Simulation summary

We ran MACE-MPA-0 (machine-learned potential) on trigonal CaLaPt₂Zn₂ (P3̄m1) (remark: without LO-TO splitting) and found that its highest phonon wavenumber at q = 0 (without LO–TO splitting) is 186 1/cm.
We ran r²SCAN on rhombohedral NiGeSb (R3̄m) (in the unit cell of NiSnSb) and found that its ⟨dNN⟩ is 2.545 Å and its average distance from the Ge site to its 10 nearest neighbors is 2.915 Å.
We ran r²SCAN on orthorhombic CsHPo (Amm2) and found that its average volume per atom is 37.6 Å³ per atom.
We ran GGA-PBEsol on Ba4Sr2Se3Te3 (P-1) and found that its one-third of the trace of the high-frequency dielectric tensor is 5.946 and its directionally averaged long-wavelength refractive index is 2.438.
We ran r²SCAN on cubic IrGaGe (F4̄3m) and found that its heat of formation is -0.30 eV/atom.
When GeAlGaO4 (Cc) is calculated with HSE (remark: doubtful: it includes the strain energy of another functional's geometry), the ΔH_mix relative to GeGa₂O₄ (Ama2) and GeAl₂O₄ (Ama2) is 1.593 meV/atom.
We ran rVV10 on Bi2P2Te4IBr3 (Cm) and found that its conduction-band effective mass is 0.31 m_e.
When ZrAuAg2 (I-4m2) is calculated with HSE, the N(E) within ~0.2 eV of EF is 0.518 states/eV per atom and the Fermi-surface average of vF is 5.024 10⁵ m/s.
When tetragonal Si₄C₃Ge (I4̄2m) ([110] axis strained uniaxially by +1%) is calculated with vdW-DF3-opt2, the average volume per atom is 12.7 Å³ per atom.
When monoclinic HfZrGe₂ (Pm) is calculated with r²SCAN, the mass density is 9.343 g/cm^3, the ⟨dNN⟩ is 2.672 Å, the avg. distance from Zr to its 7 NNs is 2.821 Å and the avg. distance from Hf to its 7 NNs is 2.821 Å.
We ran mBEEF on rhombohedral NaScSeTe (R3m) and found that its conduction-band effective mass is 0.70 m_e.
When Cu2CdSiSe4 (I-42m) is calculated with r²SCAN (remark: without LO-TO splitting), the highest phonon wavenumber at q = 0 (without LO–TO splitting) is 406 1/cm.